Sn2HfSiO6 [R3], under biaxial strain of -1% in the (0001) plane by rVV10 → lowest optical phonon at the zone centre (negative if imaginary) 110.8 cm⁻¹
brownmillerite Sr2In2O5 [Ima2], +2% uniaxial strain along [001], other dimensions held by AM05 → computed smallest direct gap 1.076 eV